{"formula": "Al2 Ti3 Zn1", "sg": "P4/mmm, tetragonal", "case": "(110)-oriented surface, slab thickness = 7.9 Å", "xc": "PET-OMat-S (machine-learned potential)", "specific surface energy [J/m2]": 1.6}
{"formula": "Co4 Mn1", "sg": "I4/m, tetragonal", "case": "(110)-oriented surface, slab thickness = 3.9 Å", "xc": "r²SCAN+SOC", "specific surface energy [J/m2]": 2.4}